| formula | symmetry | case | functional | remark | result |
|---|---|---|---|---|---|
| CdTl₂O₂Cl₄ | No. 12 | - | r²SCAN+rVV10 | - | net magnetic moment μ 0.00 μB/atom |
| zinc-doped GaAs with a dopant concentration of 10^20.3 cm⁻³, annealed at 475 °C after growth at 950 °C, an anion share of 0.6 and a hydrogen partial pressure of 10^−1 bar | - | - | VASP (PBEsol with hybrid band edges) | in holes, at the solubility limit | base-10 logarithm of the doping limit per cm³ 20.20 |
| thallium scandium telluride TlScTe₂ | No. 164 | (0001) facet, alternative termination | r²SCAN+rVV10 | - | surface energy 0.59 J/m^2 |
| La2Ni2In | P4/mbm | (201) surface | RPBE | - | RPBE activation energy for N₂ dissociation from the gas phase 0.85 eV; activation barrier Ea for N₂(ads) dissociation calculated with the RPBE functional 1.06 eV; transition-state energy ETS for dissociative adsorption of N₂ with the RPBE functional 0.85 eV; adsorption energy of intact N₂ (RPBE) -0.21 eV; DFT-RPBE energy of side-by-side N₂ dissociation products -0.70 eV |
| neodymium oxyselenide | No. 164 | - | r2SCAN | - | shear elastic modulus 58 GPa; elastic modulus (E) 147 GPa |
| ZnTe, doped with 10^18.2 cm⁻³ As, grown at 690 °C with anion share 0.2 | - | - | HSE (33% exact exchange) defect energies in mass action | - | log10 of the hole concentration in cm⁻³ 18.03; supersaturation expressed as a chemical potential difference -0.375 eV |
| C15 V₂Ta(1 1 0) surface | - | - | r2SCAN | - | surface energy 2.90 J/m^2 |
| barium molybdenum oxide Ba₃Mo₂O₉ | No. 194 | - | r2SCAN | - | mass per unit volume 6.05 g cm⁻³; energy relative to the most stable decomposition products 14 meV/atom; atomization energy per atom 5.85 eV/atom |